Task: estimate the PBEsol ΔSCF on r2SCAN+rVV10 geometries result for a surface Hf atom (bonded to 6 O, and to O of the adsorbate; 3.0 Å below the adsorbate-free surface's top heavy atom) beside intact adsorbed H2O2 on amorphous HfO2 bearing 6.7 OH groups per square nanometer (surface coverage 0.84 nm⁻²) (remark: its lab check passed, but had no case like this; one small patch, and a learned potential made the glass; less sure for a transition metal in a compound).
Answer: ΔEB(Hf 4f7/2) relative to the substrate line 0.33 eV

Q: What does r2SCAN ΔSCF on r2SCAN+rVV10 geometries give for a Hf atom (bonded to 4 I, and to 2 O of the surface) of intact adsorbed HfI4 on CH3-terminated amorphous SiO2 (4.1 Si-CH3 nm⁻²) (surface coverage 0.69 nm⁻²) (remark: not checked against measurements; one small patch, and a learned potential made the glass; at best metastable, as a reacted form is lower; less sure for a transition metal in a compound)?
A: The Hf 4f7/2 BE shift from Hf with 4 bonded I neighbors in HfI4 vapor is -1.50 eV, the Hf 4f7/2 binding-energy shift excluding final-state relaxation, relative to Hf coordinated to 4 I in gaseous HfI4 is -0.87 eV and the Hf 4f7/2 final-state shift (screening part only) vs. Hf bonded to 4 I in HfI4(g) is -0.63 eV.